With HSE06 on r²SCAN geometries, we obtain for an O atom (of a hydroxyl; neighbours Ga at 1.92 Å (which has 4 O), Ga at 1.96 Å (4 O); H at 0.967 Å; 0.97 Å from the defect) at an O vacancy holding two H (charge +2; as one H on metal and a hydroxyl; the missing O was bonded to 2 In and 1 Ga; nearest metals Ga at 1.7 Å, In at 2.0 Å, In at 2.4 Å, Ga at 3.3 Å and Zn at 3.8 Å) in InGaZnO₄ (amorphous, low density, 4.75 g/cm³) (remark: such values missed their lab check; a learned potential made the glass) a quadrupole coupling C_Q of ¹⁷O of 8.22 MHz and a field-gradient asymmetry η of 0.64.